Ca7CuPt24O48 (Cmmm) by r2SCAN -> modulus of rigidity (G) 71 GPa, elastic modulus 191 GPa
monoclinic BiSc7In8Se16 (C2/m, #12) by HSEsol -> heat of formation -1.22 eV atom⁻¹